Calculated properties

Q: What does PBE0 give for NaTbSe2 [R-3m]?
A: The maximum atom-resolved spin moment is 5.904 μB.